Simulation summary

1. ordered Mg0.6Zn0.4O in No. 12, under biaxial strain of +1.6% in the (001) plane: PBE+D4 electron band mass 0.26 mₑ
2. hexagonal La2O3 in P-3m1, -3% biaxial strain in the (11-20) plane: r²SCAN electron band mass 1.20 mₑ
3. Ga4TeSe2S in R3m, -1.5% uniaxial strain along [11-20]: PBE+D3(BJ) (remark: doubtful: the gap is so narrow that the bands may be inverted) electron band mass 0.12 mₑ
4. KYHf2O6 in Amm2, on the lattice of KLaHf2O6: SCAN electron band mass 0.97 mₑ